DFT results

Formula, Space group, Theory, Result
molybdic anhydride (MoO3), No. 63, DFT-r2SCAN, shortest Mo–O distance 1.73 Å
RhTeS2, No. 166, DFT-r2SCAN, shortest Rh–S distance 2.38 Å; shortest Te–S distance 2.66 Å
Sc6PdSb2, No. 189, DFT-r2SCAN, shortest Sc–Pd distance 2.72 Å; shortest Sc–Sb distance 2.99 Å
La2PtGa8, No. 123, DFT-r2SCAN, shortest Pt–Ga distance 2.60 Å; shortest Ga–Ga distance 2.72 Å; shortest La–Ga distance 3.09 Å
Ba2Rh4Sb3As, P-4m2, DFT-r2SCAN, shortest Rh–As distance 2.59 Å; shortest Rh–Sb distance 2.59 Å; shortest Ba–Sb distance 3.44 Å
Rb3Ce3TiS8, R-3m, r2SCAN+rVV10, shortest Ti–S distance 2.52 Å; shortest Ce–S distance 2.82 Å; shortest Rb–S distance 3.29 Å
CuSb2Xe2F16, No. 14, r2SCAN+rVV10, shortest Cu–F distance 1.87 Å; shortest Sb–F distance 1.88 Å; shortest Xe–F distance 1.94 Å
La6Co13Bi, No. 140, DFT-r2SCAN, shortest Co–Co distance 2.37 Å; shortest La–Co distance 3.00 Å; shortest La–Bi distance 3.45 Å